Computed values

When the aqueous cleavage of the Si-N bond of Si(NH2)(OH)2-NH2 (a cluster model of silicon nitride) by H2PO4⁻ (3 further explicit waters, etchant at 1 mol/L, an alternative to the lowest path found, associative path) is calculated with ωB97M-V/SMD//B3LYP-D4 (remark: this method missed its lab check; ωB97M-V's Si-N barriers are far below those from measured etch rates), the Gibbs free energy of activation ΔG‡ at 25 °C for the greatest climb from the reactants or any previously reached minimum is 30.8 kJ mol⁻¹.